First-principles data

When the (11-20) surface plane of InGeTe2 (R-3m, #166) (8.5 Å thin film) is calculated with LDA, the E_vac − E_F is 4.65 eV.

We ran HSE06 on the (100) surface plane of Nb2Fe (I4/mmm, #139) (4.7 Å thin film) and found that its E_vac − E_F is 3.80 eV.

When a (010)-cut slab of La2AgSi (approximately 9 Å thick, indexed in the ordered unit cell, with Li on the outermost Ag sites) is calculated with PBEsol, the E_vac − E_F is 2.87 eV.

We ran r2SCAN on a (110)-cut slab of WRu3Al2 (approx. thickness: 8 Å, orientation: {110} (parent cubic basis)) and found that its E_vac − E_F is 4.88 eV.

We ran PBEsol on a (10-10)-cut slab of CuIn (thickness ~11 Å, Au replacing the outermost In atoms) and found that its E_vac − E_F is 4.73 eV.

When the (100) surface plane of HfTi2Si2 (P4/mbm, #127) (6.9 Å thin film) is calculated with r²SCAN+SOC, the E_vac − E_F is 3.96 eV.

We ran HSE06 on the (100) surface plane of SrIr2Ge2 (I4/mmm, #139) (4.2 Å thin film) and found that its E_vac − E_F is 4.11 eV.

We ran HSE06 on the (100) surface plane of Ta6VFe (I4/mmm, #139) (6.7 Å thin film) and found that its E_vac − E_F is 4.84 eV.

We ran PBEsol on the (001) surface plane of BaPt4Si4 (I4/m, #87) (6.9 Å thin film) and found that its E_vac − E_F is 4.23 eV.

When the (100) surface plane of Pd4Au3Al (I4/mmm, #139) (8.2 Å thin film) is calculated with HSE06 (remark: doubtful), the E_vac − E_F is 4.91 eV.

We ran r2SCAN on the (11-20) surface of BaZnGa (P63/mmc) (10.9 Å film) and found that its E_vac − E_F is 2.82 eV.

When the (11-20) surface of Co7Ni2 (P-31m) (8.5 Å film) is calculated with r2SCAN, the E_vac − E_F is 4.54 eV.

We ran EV93 on a (10-10)-cut slab of Mn2AlO6 (approximately 8 Å thick, indexed in the ordered unit cell, with Zn on the outermost Mn sites) (remark: doubtful) and found that its E_vac − E_F is 5.73 eV.

We ran PBEsol on the (100) surface plane of NiAuSn6 (C2/m, #12) (9.4 Å thin film) and found that its E_vac − E_F is 4.24 eV.

We ran HSEsol+SOC on the (10-10) surface of Ta2RuAl3 (P63/mmc) (4.4 Å film) and found that its E_vac − E_F is 4.00 eV.

We ran r2SCAN on the (10-10) surface plane of CaZnGe (P-62m, #189) (11.9 Å thin film) and found that its E_vac − E_F is 2.69 eV.

We ran rVV10 on a free-standing 2D crystal of Mo2ReSSe5 (Cm, #8) (N = 2 layers) (remark: doubtful) and found that its E_vac − E_F is 4.22 eV.

We ran HISS on the (001) surface plane of HfAs (Cmcm, #63) (10.9 Å thin film) and found that its E_vac − E_F is 2.92 eV.

When the (100) surface plane of Ru2CuAl3 (Pmma, #51) (10.4 Å thin film) is calculated with HSE06, the E_vac − E_F is 4.77 eV.

We ran r2SCAN on a (101)-cut slab of Nb2Pt (thickness ~12 Å, Hf replacing the outermost Nb atoms) and found that its E_vac − E_F is 4.04 eV.

We ran PBEsol on the (100) surface plane of ZrTi2In5 (I4/mmm, #139) (4.3 Å thin film) and found that its E_vac − E_F is 4.05 eV.

We ran r²SCAN+rVV10 on the (110) surface of Ta4MoVC6 (C2/m) (8.8 Å film) and found that its E_vac − E_F is 3.80 eV.

We ran HSE06 on the (10-10) surface plane of Ti2FeAl3 (P6_3/mmc, #194) (8.7 Å thin film) (remark: doubtful) and found that its E_vac − E_F is 4.12 eV.

We ran rev-vdW-DF2 on the (11-20) surface of SrMgPd4Sn2 (R-3m) (6.8 Å film) and found that its E_vac − E_F is 4.02 eV.

When the (001) surface plane of FePt2 (I4_1/amd, #141) (17.2 Å thin film) is calculated with LDA, the E_vac − E_F is 5.20 eV.

We ran r²SCAN+rVV10 on the (100) surface of CaMnIrGe2 (I-4m2) (6.0 Å film) and found that its E_vac − E_F is 3.92 eV.

We ran mBEEF on the (100) surface plane of LaIrPtSi2 (P4/nmm, #129) (4.2 Å thin film) and found that its E_vac − E_F is 4.11 eV.

We ran vdW-DF3-opt1 on the (010) surface plane of Au2GeBi2 (P-1, #2) (6.0 Å thin film) and found that its E_vac − E_F is 4.46 eV.

As measured, PbS (Fm-3m) has a work function of 4.8 eV. We ran PBEsol on the (11-20) surface plane of PbS (P6_3/mmc, #194) (6.1 Å thin film) and found that its E_vac − E_F is 4.40 eV.

We ran vdW-DF3-opt2 on a (001) film of La4GeSb (about 9 Å thick (on the ordered crystal's own axes), with As for the outermost Sb) and found that its E_vac − E_F is 3.50 eV.

When a (11-20)-cut slab of WTi2VC4 (thickness ~8 Å, Hf replacing the outermost Ti atoms) is calculated with SOGGA, the E_vac − E_F is 3.81 eV.

When the (100) surface plane of MnFeCoNi (I-4m2, #119) (5.2 Å thin film) is calculated with PBEsol, the E_vac − E_F is 4.75 eV.